Computed values

DFT (PBE) predicts that Lu2ScAlO6 in #87 (remark: doubtful) has a hole mass (harmonic mean over directions) of 1.087 m_e. EAM (force field) gives W7Co in #12 (remark: not the ground state) a lowest optical phonon at the zone centre (negative if imaginary) of 108.3 cm⁻¹. HSE06 hybrid DFT predicts that an atomically thin sheet of WS2 (tungsten disulphide) (under an in-plane biaxial strain of -0.5%) has an electron affinity of 3.69 eV. HSE06@PBE predicts that GeSiO4 in C2 (+4.5% biaxial strain in the (001) plane, other dimensions held) has a calculated band gap of 5.90 eV.